Simulation summary

The V_Ti[0] defect in ordered Zr0.5Ti0.5O2 (I-4m2) (30-atom cell) was studied in PBE, where its average outward movement of the atoms coordinating the defect site equals 0.201 angstrom and its greatest distance moved by any host atom equals 0.840 angstrom.
Within PBEsol, a neutral Cu vacancy (site 3 of 4) in AgCu7O4 (P2/m) (24-atom cell) is found to have an average outward movement of the atoms coordinating the defect site of -0.088 angstrom and a greatest distance moved by any host atom of 0.108 angstrom.
The V_Ga[0] defect in ordered In0.5Ga0.25Al0.25N (Pm) (32-atom cell) was studied in PBE, where its average outward movement of the atoms coordinating the defect site equals 0.257 angstrom and its greatest distance moved by any host atom equals 0.289 angstrom.
A neutral W vacancy in WMoSe3Te (P3m1) (24-atom cell) was studied in rev-vdW-DF2, where its average outward movement of the atoms coordinating the defect site equals -0.003 angstrom and its greatest distance moved by any host atom equals 0.357 angstrom.